C₁₄H₈S₂ (space group P2₁/c, monoclinic) was studied in PET-OMAD-S+D3(BJ) (machine-learned potential), where its modulus of rigidity (Hill average) equals 5.48 GPa, its polycrystalline Young's modulus (Hill) equals 14.30 GPa and its Hill-averaged Poisson ratio equals 0.305.

RhSbS (space group Pmn21) (-1.5% uniaxial strain along [100]) was studied in DFT (r2SCAN), where its electronic density of states near the Fermi level (within about 0.2 eV) equals 0.027 states/eV per atom, its energy relative to the unstrained structure equals 1.938 meV/atom and its σ_uniaxial (tensile > 0) equals -2.039 GPa.